Task: estimate the r2SCAN+D3(BJ) result for Hf3TiSe8 (R-3m, No. 166) (keeping the Hf3ZrSe8 lattice).
Answer: median optical transition energy 2.962 eV